crystal & symmetry & system & method & remark & result \\
\hline
tetragonal barium tin germanide (BaSn2Ge2) & I4/mmm, No. 139 & neutral vacancy on the Ba sublattice, calculated in a cell of 25 atoms & rev-vdW-DF2 & - & DOS within ~0.4 eV of E_F 0.422 states/eV per atom \\
Au4Cu4In & I4/m & (100) surface, 4.0 Å film & r²SCAN & - & E_surf 1.2 J/m^2 \\
monoclinic barium titanium selenide (Ba2TiSe4) & P2_1/m, No. 11 & - & HSE & - & theoretical largest energy gap near the Fermi level 2.752 eV; theoretical energy gap between occupied and unoccupied states 2.752 eV \\
trigonal Pb2GeBr6 & P-31m, No. 162 & atomically thin sheet, 1L & LDA & - & VBM depth below vacuum 6.9 eV \\
trigonal GaAl2BP4 & P3m1, No. 156 & Si dopant on a B site, 1 of 4 replaced & HSE & doubtful: the cell isn't fully relaxed & theoretical largest energy gap near the Fermi level 0.547 eV; theoretical energy gap between occupied and unoccupied states 0.000 eV \\
cubic lutetium boride (LuB12) & Fm-3m, No. 225 & (001) slab, 11.1 Å thick film & HSE & - & DOS within ~0.2 eV of E_F 0.136 states/eV per atom \\
hafnium tin platinum selenide (Hf2Sn2PtSe10) & - & As dopant on a Se site (site 3 of 10) in a sheet, 5% As substitution & r²SCAN & doubtful & total spin magnetic moment of the cell 1 μ_B \\
tetragonal intermetallic Mg4Ag5Bi(110) surface & P4/mmm, No. 123 & 4.8 Å thick film & r²SCAN & - & theoretical E_gap 0.0 eV \\
tetragonal intermetallic TiTaNb(100) surface & I4mm, No. 107 & 8.2 Å thick film & r²SCAN & - & mean nearest-neighbour distance 2.744 Å; film thickness measured between the outermost atomic centers 6.409 Å; closest atom–atom distance 2.693 Å \\
Pt2Ni3Al5 & P4/mmm & (110) surface, 6.3 Å film & optPBE-vdW & - & theoretical E_gap 0.0 eV \\
monoclinic intermetallic RhBi2 & P2_1/c, No. 14 & - & HSE & doubtful: it includes the strain energy of another functional's geometry & ΔH_f -0.4 eV atom⁻¹ \\
Sc2NiAl & P4/mmm & (110) surface, 11.3 Å film & LDA & doubtful: it includes the strain energy of another functional's geometry & E_surf 1.6 J/m^2 \\
Mn3Co4Al & I4/mmm & neutral Mn-on-Co antisite, 32-atom cell & r²SCAN & - & largest host-atom relaxation distance 0.080 Å \\
NbSe2 & P-6m2 & - & OFR2 & - & DOS within ~0.4 eV of E_F 0.759 states/eV per atom \\
Sc2NiAl8 & P4/mmm & Ti substituting for Sc, 1 in 8 & GGA-PBEsol & - & substitutional energy 0.4 eV \\
Ta4SeS7 & R3m & - & SevenNet-0 (machine-learned potential) & doubtful: it includes the strain energy of another functional's geometry & ΔH_f -1.0 eV atom⁻¹ \\
FrLuS2 & P63/mmc & (11-20) surface, 4.0 Å film & HSE & - & theoretical E_gap 3.8 eV \\
La2SeS3 & Pc & - & r²SCANh & - & theoretical E_gap 1.0 eV \\
Mg2YSnN & P4/mmm & neutral Sn-on-Y antisite, 30-atom cell, from the pure elements & GGA-PBEsol & - & formation enthalpy 3.9 eV \\
tetragonal intermetallic LaPd9In2 & P4/mmm, No. 123 & neutral vacancy on the Pd sublattice (site 1 of 4), calculated in a cell of 24 atoms & r²SCAN & - & average outward movement of the atoms coordinating the defect site -0.004 Å; largest host-atom relaxation distance 0.026 Å \\
hexagonal intermetallic Co2Al5 & P6_3/mmc, No. 194 & Ge dopant on an Al site (next to 10 Al and 3 Co), 1 of 20 replaced & LDA & - & DOS within ~0.4 eV of E_F 0.292 states/eV per atom \\
TiSnSi2O8 & Pmmm & - & LDA+U & doubtful: the cell and its end members may not have kept one structure & formation energy referenced to the Pmmm phases of TiSiO4 and SnSiO4 14.59 meV/atom \\
Cs2TiF6 & Fm-3m & (110) surface, 9.5 Å film & GGA-PBEsol & - & E_surf 0.1 J/m^2 \\
monoclinic Pb3GeSe6 & Pm, No. 6 & - & rev-vdW-DF2 & - & volume per atom 28 Å³/atom \\
orthorhombic magnesium rhodium silicide (MgRh2Si) & Cmcm, No. 63 & (001) slab, 7.0 Å thick film & HSE & - & theoretical E_gap 0.0 eV \\
orthorhombic intermetallic Y5Ru2Ga & Fmmm, No. 69 & - & N12 & - & DOS within ~0.4 eV of E_F 0.809 states/eV per atom \\
Ru4Sb3AsS4 & P1 & - & r²SCAN & - & m_e* 0.88 m_0 \\
Mg2CuAs2O8 & P-1 & neutral He interstitial, 26-atom cell & HSE & - & theoretical largest energy gap near the Fermi level 4.118 eV; theoretical energy gap between occupied and unoccupied states 4.118 eV; total spin magnetic moment of the cell 2 μ_B; max. atomic spin moment m_s 0.770 μ_B \\
tetragonal intermetallic Ca4MgAg3 & P4/mmm, No. 123 & neutral Ag on the Mg site, 32-atom cell, μ_i = μ_i(pure element) & r²SCAN & - & formation enthalpy -0.7 eV \\
rhombohedral ordered AlP0.5Sb0.5 & R3m, No. 160 & neutral Al on the Sb site (site 1 of 2), calculated in a cell of 72 atoms & HSE & - & max. atomic spin moment m_s 0.147 μ_B \\
La3Pd5Si & C2/m & Cu substituting for Pd (12-fold site), 1 in 20 & GGA-PBEsol & - & substitutional energy 1.1 eV \\
monoclinic intermetallic V5Au & P2/m, No. 10 & - & GGA-PBEsol & doubtful: it relaxed to a cell whose proportions differ from the given one's by over 8% & bulk modulus 203 GPa \\